When ordered Hf0.5Zr0.5O2 in No. 115 is calculated with GGA-PBEsol (remark: without LO-TO splitting), the highest-frequency Γ mode without LO–TO splitting is 656 cm^-1.

We ran GGA-PBE on InN4ScY2 in No. 119 (under biaxial strain of +4.5% in the (001) plane, other dimensions fixed) (remark: without LO-TO splitting) and found that its highest-frequency Γ mode without LO–TO splitting is 457 cm^-1.

We ran rev-vdW-DF2 on GeO2Zn in No. 99 (remark: without LO-TO splitting) and found that its highest-frequency Γ mode without LO–TO splitting is 561 cm^-1.

We ran GFN1-xTB (tight binding) on ordered W0.5Mo0.5S2 in No. 187 (under biaxial strain of +2% in the (0001) plane, other dimensions fixed) (remark: doubtful: it relaxed to a cell whose proportions differ from the given one's by over 8%; without LO-TO splitting) and found that its highest-frequency Γ mode without LO–TO splitting is 430 cm^-1.

When Si2TaZr in No. 166 (ε_biax = -1% in the (0001) plane) is calculated with MACE-MPA-0 (machine-learned potential) (remark: without LO-TO splitting), the highest-frequency Γ mode without LO–TO splitting is 353 cm^-1.

When Pb4SnTe6Zn in No. 164 is calculated with MACE-MPA-0 (machine-learned potential) (remark: without LO-TO splitting), the highest-frequency Γ mode without LO–TO splitting is 138 cm^-1.

When ordered Al0.5Ga0.5N in No. 156 is calculated with GGA-PBEsol (remark: without LO-TO splitting), the highest-frequency Γ mode without LO–TO splitting is 700 cm^-1.

When PtInAl in F-43m (+2.4% biaxial strain in the (001) plane) is calculated with PET-OMat-S (machine-learned potential) (remark: without LO-TO splitting), the highest-frequency Γ mode without LO–TO splitting is 218 cm^-1.

We ran GGA-PBE on an ultrathin sheet of boron nitride (under an in-plane biaxial strain of -1%) (remark: without LO-TO splitting) and found that its highest-frequency Γ mode without LO–TO splitting is 1396 cm^-1.

We ran r²SCAN on InN4Y3 in No. 166 (remark: without LO-TO splitting) and found that its highest-frequency Γ mode without LO–TO splitting is 582 cm^-1.

We ran MACE-MPA-0 (machine-learned potential) on Ta3Sn in Pm-3n (remark: without LO-TO splitting) and found that its highest-frequency Γ mode without LO–TO splitting is 134 cm^-1.

When CdHgZnS3 in P3m1 (-3.6% biaxial strain in the (0001) plane, other dimensions held) is calculated with Stillinger-Weber (force field) (remark: without LO-TO splitting), the highest-frequency Γ mode without LO–TO splitting is 478 cm^-1.

When HfO8Si2Sn in No. 65 is calculated with r²SCAN (remark: without LO-TO splitting), the highest-frequency Γ mode without LO–TO splitting is 872 cm^-1.

We ran PET-MAD-S 1.6 (machine-learned potential) on ordered Si0.5Ge2.5Sb4 in No. 6 (remark: without LO-TO splitting) and found that its highest-frequency Γ mode without LO–TO splitting is 343 cm^-1.

When CdZnTe2 in P-4m2 (-1% uniaxial strain along [100]) is calculated with GGA-PBEsol (remark: without LO-TO splitting), the highest-frequency Γ mode without LO–TO splitting is 174 cm^-1.

We ran WC on ordered InP0.5As0.5 in No. 160 (remark: without LO-TO splitting) and found that its highest-frequency Γ mode without LO–TO splitting is 303 cm^-1.